Computed values

stannite Cu2HgSnTe4, Ti replacing Sn (Ti(Sn)), substitution level 1/4 | HISS+SOC | calculated widest gap in the density of states around E_F 0.859 eV | calculated E_LUMO − E_HOMO 0.859 eV
K3ZnF6 (I4/m, No. 87), neutral interstitial F (F(i)), 30-atom supercell | hybrid DFT (HSE06) | density of states within about 0.4 eV of the Fermi energy 0.375 states/eV per atom